Crystal & Case & Functional & Remark & Minimum segregation energy over all sites, relative to the most stable bulk Al site (negative if bound) [eV] \\
\hline
Si at the [1$\bar{1}$0]-tilt Σ11 (113) symmetric grain boundary in fcc Al & number of solute atoms per unit GB area = 1.08 nm⁻² & r²SCAN & this method missed its lab check & -0.16 \\